DFT results

DFT-HSE06 run on As2TeO8 (Cc, #9) finished: calculated minimum direct band gap = 3.52 eV
r2SCAN+rVV10 run on Ta2N3 (P-4m2, #115) finished: formation energy per atom = -1.33 eV/atom
Boltzmann transport with scattering in proportion to the density of states (r2SCAN's bands fitted to HSE06's, with spin-orbit coupling) run on delafossite CuAlO2 (R-3m), temperature: 600, bands: hse06, doping: 21 finished: Seebeck coefficient at 600 K and an electron concentration of 10²¹ cm⁻³ with a scattering rate proportional to the density of states = -4 μV K⁻¹, S (p-type, 10²¹ cm⁻³, 600 K, 1/τ ∝ DOS) = 287 μV K⁻¹
DFT-r2SCAN run on PrWN3 (Pna2_1, #33), (1 0 0) surface finished: surface energy = 1.36 J m-2
DFT-r2SCAN run on Li3Ge (P6_3/mcm, #193) finished: formation energy per atom = -0.21 eV/atom
strained cells' stresses (r2SCAN+rVV10) run on Be3P2 (P2_13, #198), temperature: 300, bands: hse06, carriers: electrons, doping: 19 finished: longitudinal elastic constant c_l (input to AMSET) = 174 GPa
Meep, on r2SCAN run on ordered Ta1.5Nb0.5MoCN2 (Pm, #6) finished: wire-grid extinction ratio (ER) at λ = 365 nm = 47.4 dB, transmittance of the wire-grid polariser at a wavelength of 365 nm = 59 %
AMSET without the carriers' screening of phonons (r2SCAN's bands fitted to HSE06's, with spin-orbit coupling) run on Be3As2 (P4_2/nmc, #137), temperature: 900, bands: hse06, carriers: holes, doping: 19 finished: p-type Seebeck coefficient S (10¹⁹ cm⁻³, 900 K, AMSET) = 398 μV K⁻¹, (S²σ)_max for hole doping (AMSET, T = 900 K) = 28.0 μW/(cm K²), peak thermoelectric power factor (PF) for holes along the most favorable axis calculated with AMSET at 900 K = 29.8 μW/(cm K²), AMSET p-type PF_best/PF_worst at 900 K and the optimal doping for the best axis = 1.2, p-type zT_max at 900 K for an assumed κ_lat = 1.27
r2SCAN+rVV10 run on VReS4 (Pmma, #51), (1 0 0) surface finished: ionisation energy = 5.52 eV
r2SCAN+rVV10 run on Sr2Mg2Sb3 (C2/m) finished: volumetric mass density = 4.49 g/cm³, formation energy ΔE_cp relative to the most competing phases = 15 meV atom⁻¹, cohesive energy per atom = 3.25 eV/atom
DFT-r2SCAN run on Li3MgHf8Zr4N16 (Fmm2, #42) finished: V/N = 11.4 A^3/atom
r2SCAN+rVV10 run on ScSnS3 (R3, #146) finished: volumetric mass density = 3.84 g/cm³, cohesive energy per atom = 4.65 eV/atom